Computed values

Crystal	Case	Theory	Remark	Result
free-standing rutile (P42/mnm) TiO2(001) slab with 10 cation layers	2×2 cell, with 3 × (O added as a peroxide) on each face per 84 Å² cell	r²SCAN+rVV10	not checked against measurements	average bond length of 2-fold coordinated surface O 1.84 Å; average Bader charge on surface O atoms bonded to 2 cations -1.09 e; mean bond length of peroxide O bound to 1 cation (at the surface) 1.87 Å; mean Bader charge of peroxide O bound to 1 cation (at the surface) -0.52 e; mean bond length of μ_2 peroxide O at the surface 2.03 Å; mean Bader charge per O of surface O₂²⁻ species with 2 cation neighbours -0.66 e
slab model of the tetragonal Hf0.5Zr0.5O2 (101) surface (P42/nmc, free-standing, 5 cation layers)	indexed on a 3.6 × 3.6 × 5.2 Å cell, Hf and Zr in alternate planes, with 3 HCl taken up on each face per 45 Å² cell	r²SCAN+rVV10	not checked against measurements; it may have no barrier to the lower form; sensitive to the arrangement of H; only metastable	average bond length d_avg of O coordinated to 2 metal atoms at the surface with lower E_vac 2.00 Å; mean Bader partial charge of O with cation coordination number 2 at the lower-vacuum-level termination -1.31 e